Calculated properties

[r2SCAN+rVV10] bare a-Al2O3, reaction Al(CF3COO)* + CF3COOH(g) → Al(CF3COO)2* + H* (on O) at a top Al atom (originally bonded to 3 O), 1.11 nm² surface cell (remark: not checked against measurements; one patch of a glass that a learned potential made): ΔE_uptake of the ligand = -3.12 eV
[RPBE//r2SCAN+rVV10] amorphous AlF3 model, reaction Al(Me2amd)2* + F* + H(Me2amd)(g) → Al(Me2amd)3* + HF(g) (Me2amd = N,N'-dimethylacetamidinate) at a top Al atom (originally bonded to 5 F), 1.39 nm² surface cell (remark: not checked against measurements; a state may be metastable; one site of one small amorphous model): ΔE_uptake of the ligand = 1.81 eV